Calculated properties

Calculations on amorphous SiO2 with a Bi3Ru metal gate with r2SCAN (remark: a learned potential made the glass) yield a WF_eff of 4.09 eV, a separated-electrode WF of 4.04 eV and an unrelaxed work of separation of 0.051 J/m^2. Calculations on amorphous ZrO2 with an OsSb metal gate with r2SCAN (remark: a learned potential made the glass; this method failed a lab check: effective work function on HfO₂) yield a WF_eff of 4.75 eV. With r2SCAN, we obtain for amorphous SiO2 with a BiPb metal gate (remark: a learned potential made the glass) a WF_eff of 3.95 eV, a separated-electrode WF of 3.92 eV and an unrelaxed work of separation of 0.059 J/m^2. Calculations on amorphous ZrO2 with a CdHf metal gate with r2SCAN (remark: a learned potential made the glass; this method failed a lab check: effective work function on HfO₂) yield a WF_eff of 3.73 eV.